| Compound | Space group | Functional | Magnitude of CQ(In) [MHz] | Highest nuclear quadrupole resonance frequency of indium [MHz] |
|---|---|---|---|---|
| Y3Rh2PtIn3 | P-62m | DFT-r2SCAN | 51.4 | 8.51 |